First-principles data

- Ge2Ir [Fm-3m, #225]: MACE-MPA-0 (machine-learned potential) longitudinal wave speed cL in a polycrystal 4.152 km/s, polycrystalline transverse sound velocity 1.549 km/s, θD^el 201.6 K
- Ba2Pd6Sn3Sr [C2/m, #12]: optB88-vdW average DOS within approximately ±0.4 eV of the Fermi level 0.557 states/eV per atom